Q: What does r2SCAN+U give for Li2Mn5F12 (P21/c)?
A: The mean specific surface energy of the Wulff polyhedron is 0.56 J/m2, the dominant facet family's share of the equilibrium crystal shape (ECS) area is 21 %, the degree of flatness of the equilibrium particle shape is 1.13, the particle elongation (Gibbs–Wulff construction) is 1.013, the ECS sphericity is 0.93 and the energy of formation of a 5 nm nanocrystal is -2.927 eV atom⁻¹.

Task: estimate the PBEsol result for Sc2GeTe4 (C2/m).
Answer: mean specific surface energy of the Wulff polyhedron 0.28 J/m2, dominant facet family's share of the equilibrium crystal shape (ECS) area 47 %, degree of flatness of the equilibrium particle shape 1.925, particle elongation (Gibbs–Wulff construction) 1.31, ECS sphericity 0.78 and energy of formation of a 5 nm nanocrystal -0.793 eV atom⁻¹

Q: What does r2SCAN give for Zr2GaSb3 (P-4m2)?
A: The mean specific surface energy of the Wulff polyhedron is 1.01 J/m2, the dominant facet family's share of the equilibrium crystal shape (ECS) area is 24 %, the degree of flatness of the equilibrium particle shape is 1.31, the particle elongation (Gibbs–Wulff construction) is 1, the ECS sphericity is 0.94 and the energy of formation of a 5 nm nanocrystal is -0.479 eV atom⁻¹.

Q: What does r2SCAN give for W4Mo (I4/m) (face: (3 1 2))?
A: The mean specific surface energy of the Wulff polyhedron is 3.54 J/m2, the dominant facet family's share of the equilibrium crystal shape (ECS) area is 37 %, the degree of flatness of the equilibrium particle shape is 1.02, the particle elongation (Gibbs–Wulff construction) is 1, the ECS sphericity is 0.95 and the energy of formation of a 5 nm nanocrystal is 0.440 eV atom⁻¹.

Q: What does r2SCAN+rVV10 give for LiSrIn4 (Cmcm)?
A: The mean specific surface energy of the Wulff polyhedron is 0.72 J/m2, the dominant facet family's share of the equilibrium crystal shape (ECS) area is 33 %, the degree of flatness of the equilibrium particle shape is 1.009, the particle elongation (Gibbs–Wulff construction) is 1.03, the ECS sphericity is 0.96 and the energy of formation of a 5 nm nanocrystal is -0.256 eV atom⁻¹.

Q: What does r2SCAN+rVV10 give for NiAs-type PtSn (P63/mmc)?
A: The mean specific surface energy of the Wulff polyhedron is 1.429 J/m2, the dominant facet family's share of the equilibrium crystal shape (ECS) area is 38 %, the degree of flatness of the equilibrium particle shape is 1, the particle elongation (Gibbs–Wulff construction) is 1.24, the ECS sphericity is 0.95 and the energy of formation of a 5 nm nanocrystal is -0.390 eV atom⁻¹.

Task: estimate the r2SCAN result for ZrFe3 (P63/mmc).
Answer: mean specific surface energy of the Wulff polyhedron 1.81 J/m2, dominant facet family's share of the equilibrium crystal shape (ECS) area 34 %, degree of flatness of the equilibrium particle shape 1, particle elongation (Gibbs–Wulff construction) 1.071, ECS sphericity 0.96 and energy of formation of a 5 nm nanocrystal 0.319 eV atom⁻¹

Q: What does r2SCAN give for SrThO3 (Pnma)?
A: The mean specific surface energy of the Wulff polyhedron is 1.00 J/m2, the dominant facet family's share of the equilibrium crystal shape (ECS) area is 43 %, the degree of flatness of the equilibrium particle shape is 1.032, the particle elongation (Gibbs–Wulff construction) is 1.02, the ECS sphericity is 0.93 and the energy of formation of a 5 nm nanocrystal is -3.494 eV atom⁻¹.

Q: What does r2SCAN give for SrTi2Bi2O (P4/mmm)?
A: The mean specific surface energy of the Wulff polyhedron is 0.64 J/m2, the dominant facet family's share of the equilibrium crystal shape (ECS) area is 43 %, the degree of flatness of the equilibrium particle shape is 1.55, the particle elongation (Gibbs–Wulff construction) is 1, the ECS sphericity is 0.91 and the energy of formation of a 5 nm nanocrystal is -1.235 eV atom⁻¹.

Task: estimate the r2SCAN result for Sc2Zr3N4 (C2/m).
Answer: mean specific surface energy of the Wulff polyhedron 1.53 J/m2, dominant facet family's share of the equilibrium crystal shape (ECS) area 66 %, degree of flatness of the equilibrium particle shape 1.012, particle elongation (Gibbs–Wulff construction) 1.08, ECS sphericity 0.82 and energy of formation of a 5 nm nanocrystal -1.647 eV atom⁻¹

Q: What does PBEsol give for pyrite-type ZnSe2 (Pa-3) (remark: with most of the surface rearranged)?
A: The mean specific surface energy of the Wulff polyhedron is 0.294 J/m2, the dominant facet family's share of the equilibrium crystal shape (ECS) area is 55 %, the degree of flatness of the equilibrium particle shape is 1, the particle elongation (Gibbs–Wulff construction) is 1, the ECS sphericity is 0.91 and the energy of formation of a 5 nm nanocrystal is -0.291 eV atom⁻¹.

Task: estimate the r2SCAN result for ScZrSn (P6_3/mmc).
Answer: mean specific surface energy of the Wulff polyhedron 1.31 J/m2, dominant facet family's share of the equilibrium crystal shape (ECS) area 43 %, degree of flatness of the equilibrium particle shape 1, particle elongation (Gibbs–Wulff construction) 1.03, ECS sphericity 0.94 and energy of formation of a 5 nm nanocrystal -0.353 eV atom⁻¹